First-principles data

ordered In0.25Al0.75P in P-43m, C_Al center, alloy with an ordered atomic arrangement by r2SCAN with HSE06 band edges (remark: this method missed its lab check) -> q_max (stable charge states) 1 e, lowest stable charge state -1 e
ordered Mg0.5Zn0.5Se in P-4m2, As_Se center, alloy with an ordered atomic arrangement by HSE (remark: a charge may not be stable; a further charge may be stable; not checked against measurements) -> q_max (stable charge states) 4 e
ordered Mg0.25Zn0.75Se in P-43m, B_Mg center, alloy with an ordered atomic arrangement by DD-RSH-CAM (remark: a charge may not be stable; a further charge may be stable; this method missed its lab check) -> q_max (stable charge states) 1 e, lowest stable charge state -1 e
ordered Hf0.5Zr0.5O2 in P-1, Li_Hf center, alloy with an ordered atomic arrangement by HSE -> q_max (stable charge states) 1 e, lowest stable charge state -3 e